Simulation summary

formula	case	theory	remark	result
Si(001)-(2×1):H with a single C atom directly beneath the reaction site	reaction BH3(g) + H* → BH2* + H2(g) (exchange with a surface group; the two bonds swap partners) at a surface Si atom, 2.36 nm² slab cell	ωB97M-V//r2SCAN+rVV10 with a CCSD(T) cluster correction	not checked against measurements; a barrierless path may exist; a higher saddle may lie on the way; the saddle covers only a later part of the step; the saddle may be that of another motion	forward barrier from the beginning of the reaction path 0.22 eV; ETS relative to separated reactants 0.00 eV; reverse activation energy from the adsorbed products 0.07 eV
otherwise H-passivated Si(110) surface	reaction Si2H6(g) → SiH3* + SiH3* (dissociative adsorption) at two bonded surface atoms (bare Si and bare Si), 1.25 nm² slab cell	HSE06-D3(BJ)//r2SCAN+rVV10 with a ωB97M-V cluster correction	r2SCAN+rVV10 missed its lab check on barriers	activation energy with respect to the adsorbed reactant 0.58 eV; ETS relative to separated reactants 0.04 eV; reverse barrier height Eb,rev 2.70 eV; overall barrier height, largest energy difference between any state and a later, higher one 0.58 eV
OH-terminated amorphous SiO₂ (4.1 OH nm⁻²)	etch step (*O)3SiF + CH3F(g) → (*O)2SiF2 + *OCH3 (CH3F breaking the Si-O back bond), reacting Si: initial d(Si-F) = 1.58 Å, d(Si-O) = 1.60, 1.61, 1.63 Å, 1.63 Å bond broken, 1.45 nm² supercell	HSE06-D3(BJ)//r2SCAN+rVV10	r2SCAN+rVV10 missed its lab check on barriers; one patch of a glass that a learned potential made; one site of one small amorphous model; the reference surface relaxed to a lower form; the surface is metastable, as it has a lower form	reaction barrier measured from the adsorbed initial state 2.76 eV; TS energy relative to isolated reactants 2.40 eV; back-reaction barrier 3.83 eV; ΔE‡_overall (maximum of Ej − Ei with state j after state i) 2.76 eV
β-ZrF₄ (-111) surface	ligand transfer F* + SiCl4 → Cl* + SiFCl3, which hands Cl to a top Zr atom (originally bonded to 6 F), lateral cell area of 1.80 nm²	RPBE//r2SCAN+rVV10	r2SCAN+rVV10 missed its lab check on barriers	reaction barrier with respect to the adsorbed reactant 0.93 eV; transition state energy with respect to the separated reactants 1.38 eV; reverse activation energy from the adsorbed products 1.16 eV; overall energy barrier, desorption included (largest energy rise from any state to any later state) 1.38 eV
a-TiO₂ (4.1 OH/nm²) bearing O-MoOF₃* from O-H* + MoOF₄ → O-MoOF₃* + HF	reaction MoOF3* + H2 → MoHF3(OH)*, lateral cell area: 1.46 nm²	optB88-vdW//r2SCAN+rVV10	not checked against measurements; one patch of a glass that a learned potential made; the reference surface relaxed to a lower form	energy barrier with respect to the adsorbed state 1.83 eV; ETS relative to the separated reactants 1.70 eV; adsorbed-product state energy with respect to the isolated reactants 0.90 eV
glassy Na₂Si₂O₅	reaction Si-O + H2O → Si-OH + H-O of one molecule with one Si-O bond, Si–O scission at a site chosen as representative, 1.56 Å bond, target Si bound to 4 O, leaving-group O shared by 1 Si and 3 Na at 112°, 113° and 144° to the cleaved bond	r2SCAN on r2SCAN+rVV10 geometries	barely checked against measurements; a learned potential made the glass; other bonds change too; probably about 0.2 eV too low, to judge by coupled cluster on molecules; the search is unsure in glasses with a metal; includes the molecule's move from another atom, where it may react more easily; the attacked bond doesn't fully break	activation energy relative to the molecule's lowest-energy state next to the bond 1.53 eV
(100)-oriented Si₀.₅Ge₀.₅ with a 2×1 surface whose dimer atoms each carry one H	etch step (*Ge)SiH3 → *GeH + SiH2(g) (SiH2 leaving; once the site has reacted with 2 H2), 1.22 nm² cell, at the silicon atom that initially has bonds of 1.48, 1.48 and 1.49 Å to hydrogen and 2.39 Å to germanium and loses the 1.48 and 2.39 Å bonds	r2SCAN+rVV10	this method missed its lab check on barriers; a lower path may exist; may include the relief of strain in an etched pit; no saddle was found; one random arrangement of the alloy	ΔE‡ 2.97 eV
β-Ga₂O₃(010), hydroxylated, terminal OH 5.8 nm⁻², bridging OH 5.8 nm⁻²	reaction O-H* + O-Sn(NMe2)3* → (O)2Sn(NMe2)2* + HNMe2 (later ligand exchange; following O-H* + Sn(NMe2)4 → O-Sn(NMe2)3* + HNMe2; the grafted Sn is bonded to one O and one OH of the surface), 1.37 nm² slab cell	ωB97M-V//r2SCAN+rVV10	r2SCAN+rVV10 missed its lab check on barriers; a higher saddle may lie on the way	forward barrier from the beginning of the reaction path 0.35 eV; reverse activation energy from the adsorbed products 0.46 eV; overall activation energy, largest rise from any state to a later one, with desorption included 1.71 eV